DFT results

With DFT-r2SCAN, we obtain for an In atom (bonded to 5 O; 3.96 Å from the defect) at an O vacancy (charge +2; the missing O was bonded to 2 In and 1 Zn; nearest metals Zn at 2.0 Å, In at 2.5 Å, In at 2.6 Å, Zn at 2.8 Å and Zn at 3.0 Å) in melt-quenched amorphous InGaZnO4 (quench rate 270 K/ps) (remark: not checked against measurements; a learned potential made the glass; includes a lasting rearrangement of the glass; without the cell's charged background, about 0.2 eV higher per unit of positive charge; with the core hole its sign may differ) an initial-state ΔBE(In 1s) vs. the In mean in the defect-free film of -0.14 eV and an initial-state indium 1s core-electron binding energy minus that of the same atom without the defect of -0.31 eV.